## bismuth arsenide [C2/m, monoclinic], (100) facet, t_film = 10.8 Å
PET-OMAD-S (machine-learned potential) results
specific surface energy: 0.25 J m-2

## AgInTe2 [R3m], (11-20) surface, 6.9 Å film
PBEsol results
specific surface energy: 0.27 J m-2

## Ge₂N₄Si [P2₁/m, monoclinic], (010) facet, t_film = 7.6 Å
PET-OMAD-S (machine-learned potential) results
specific surface energy: 2.30 J m-2

## Hf3NbC4 [R-3m], (11-20) surface, 8.1 Å film
PBE results
specific surface energy: 3.39 J m-2

## Au3CuSn4 [C2/m], (100) surface, 5.4 Å film
SevenNet-l3i5 (machine-learned potential) results
specific surface energy: 0.56 J m-2

## AgAuIn₂O₄ [P6̄m2, hexagonal], (112̄0) facet, t_film = 6.6 Å
r2SCAN results
remark: doubtful: it includes the strain energy of another functional's geometry
specific surface energy: 1.00 J m-2

## CdMgTe₂ [P3m1, trigonal], (112̄0) facet, t_film = 9.3 Å
r2SCAN results
remark: doubtful: it includes the strain energy of another functional's geometry
specific surface energy: 0.29 J m-2

## Cd₂HgSeTe₂ [Imm2, orthorhombic], (010) facet, t_film = 9.2 Å
LDA results
remark: doubtful: it includes the strain energy of another functional's geometry
specific surface energy: 0.36 J m-2